Computed values

Compound	Space group	System	Functional	Remark	Result
K(H2SO4)(HSO4)	P21/c	(010) surface, ending in 2 O over half a plane of K and S, from the bulk band edges	HSE06	-	electron affinity 0.7 eV
HfZrO$_{4}$	Pc	($\mathrm{O_{i}}$–$\mathrm{O_{i}}$) defect complex, alloy in an ordered configuration	HSE06	the host may rearrange around O_i(+2)	binding energy (positive if they attract) (O_i(0) + O_i(+2) → O_i–O_i(+2)) 0.44 eV